Calculated properties

* Mg3TiO2(BO3)2 [Pmc21, #26], (100) face: r2SCAN+rVV10 (remark: a learned potential puts a cut that couldn't be used 0.20 J/m² lower) χ (semilocal DFT) 3.04 eV, semi-local DFT ionization potential (IP) 5.84 eV
* CuRhTe4 [P21/c, #14]: r2SCAN E_form -0.26 eV per atom